When the (110) facet of Rb4HCl3 (P4/mmm) (12.9 Å thick) is calculated with GGA-PBE, the ionization energy is 3.95 eV.
When Sc_Hf (site 1 of 2) in ZrHf3O8 (Pmm2) (1-in-6 replacement) is calculated with r²SCAN (remark: doubtful: it includes the strain energy of another functional's geometry), the ΔE_sub is 3.08 eV.
When AgLi4Cl3Br2 (Immm) is calculated with GGA-PBEsol, the θD^el is 270.0 K.
We ran PET-OMat-S (machine-learned potential) on PtRuMn2P2 (Pmn2_1) and found that its lowest q = 0 optical phonon frequency ν_opt (minus sign if imaginary) is 64.98 1/cm.
When zinc silicate (Pbam) is calculated with GGA-PBE, the calculated Eg (direct) is 2.352 eV. When Zn2SiO4 (willemite, R-3) is measured, the band gap is 5.4 eV.
We ran r2SCAN+rVV10 on an atomically thin sheet of gallium(II) sulfide and found that its ionization energy is 6.54 eV.
We ran GGA-PBEsol on Th2SiGe (Pmc2_1) and found that its average DOS within approximately ±0.2 eV of the Fermi level is 0.627 states/eV per atom, its isotropic shear modulus μ (Hill approximation) is 39.22 GPa, its isotropic Young's modulus in the Voigt–Reuss–Hill (VRH) scheme is 104.0 GPa, its Poisson's ratio (Hill) is 0.326, its speed of sound (longitudinal, polycrystalline) is 3.956 km s⁻¹ and its transverse sound velocity vt of the polycrystalline aggregate is 2.011 km s⁻¹.
When the (11-20) facet of WTaN2 (P-6m2) (5.8 Å thick) is calculated with r²SCAN (remark: doubtful: it includes the strain energy of another functional's geometry), the specific surface energy is 2.41 J m⁻².